DFT results

compound, case, functional, total Bader charge of the atoms originally in the adsorbate [e], "adsorbate-induced work-function shift, Δφ [eV]"
In(CH3)3 on bare Cu(110), "coverage 0.93 per nm², reacted: split into InCH3 (on Cu) and 2 × CH3 (on Cu), 2 In-C bonds opened", r2SCAN+rVV10, -0.38, -0.30